Simulation summary

r²SCAN on HSE06 geometries gives the (Ge$_{\mathrm{Y}}$ + H$_{\mathrm{i}}$) complex in cubic Y$_2$O$_3$ (charge +1, spin 1/2, on the Y site with 6 O at a mean 2.28 Å, about C1 symmetry, nucleus: Y with 6 O at 2.22 to 2.33 Å, 3.71 Å from the atom with the most spin) (remark: this charge is never the stable one; the isotropic part lacks core polarization) an isotropic ⁸⁹Y hyperfine coupling a of -8.28 MHz and an axial ⁸⁹Y hyperfine coupling b (A∥ = a + 2b) of -0.78 MHz.